Calculated properties

Crystal, Space group, System, Theory, Remark, Work function [eV]
ScInAlN3, P3m1, "(11-20) surface, 4.7 Å film", PBEsol, -, 4.38
VPtNi, Imm2, "(010) surface, film 3.7 angstroms in thickness", PBE, -, 4.66
VNbO4, P-421m, "(100) surface, film 4.7 angstroms in thickness", RPBE, doubtful, 5.05
TiSe2, -, "antimony substitutional on titanium (Sb_Ti) in a sheet, +3% in-plane biaxial strain, 25% Sb doping", WC, -, 5.34
InAuNiSn, P3m1, "(11-20) surface, film 4.2 angstroms in thickness", vdW-DF2, -, 4.35
HfTiSi2, R-3m, "(11-20) surface, 7.6 Å film", PBEsol, -, 4.35
HfTa2Ge2Si4, C222, "(001) surface, film 6.7 angstroms in thickness", PBEsol, -, 4.35
CoCu, P-3m1, "(10-10) surface, film 4.3 angstroms in thickness", PBEsol, -, 4.87